First-principles data

IGZO (#10), F(i)-F(i) pair, row-ordered Ga/Zn, charge state -2, at the O site coordinated by 2 Ga (1.90 Å) and 2 Zn (1.99–2.34 Å) / r2SCAN (remark: such values missed their lab check) / O 1s binding energy shift from the defect-free crystal in the initial-state approximation, for one atom 3.5 Å from the defect centre (lower value of 2 site types at this distance) -1.01 eV / initial-state O 1s core-level binding energy shift relative to the pristine crystal for an atom 3.5 Å from the defect center (higher value of 2 inequivalent site types at that distance) -0.90 eV / initial-state O 1s core-level binding energy shift relative to the pristine crystal for an atom 3.6 Å from the defect center -0.84 eV